| formula | symmetry | system | method | specific surface energy [J/m²] |
|---|---|---|---|---|
| SrLaNi2N2 | P-4m2 | (001) surface, another cut | r2SCAN | 1.55 |
| orthorhombic Ca2Ir2Ge (calcium iridium germanide) | Immm, orthorhombic | (001) face | r2SCAN | 0.85 |
| hexagonal intermetallic ThPt5 (11-20) | P6/mmm, hexagonal | - | r2SCAN+rVV10 | 1.94 |
| hcp Tc | P63/mmc | (0001) surface | PBE | 2.25 |